Simulation summary

MgZnTe2 in No. 156, (11-20) surface, 6.6 Å thick layer by HSE06@PBE -> CBM depth below vacuum 3.03 eV
NbWS4 in No. 8, isolated sheet, 2-layer by DFT (LDA) -> near-Fermi-level density of states (DOS, window half-width ≈ 0.2 eV) 0.469 states/eV per atom